bare monoclinic-phase HfO2 (-111) substrate, S atom (in F3S; bonded to 3 F, and to O of the surface) of reacted SF4 (split into F3S (on Hf and O) and F (on Hf)), areal coverage of 0.76 per square nanometer by PBEsol ΔSCF on r2SCAN+rVV10 geometries (remark: its lab check passed, but had no case like this; other products may be lower; less sure, as electrons probably drifted into a level that the hole pulls down) => BE(S 2p3/2) relative to E_vac of the surface prior to adsorption (single-line experimental calibration) 174.23 eV